Calculated properties

PBE run on Si₅Sn₇ (space group P3m1, #156), Al_{Sn} defect (site 6 of 7), 4.76% Al-doped finished: electronic DOS in a window of about ±0.4 eV centered on the Fermi energy = 0.183 states/eV per atom
PBEsol run on Fe₂NiPt (space group Cmmm, #65), v_{Fe}× defect, 32-site supercell, all Δμ = 0 relative to the elemental phases finished: formation energy = 1.84 eV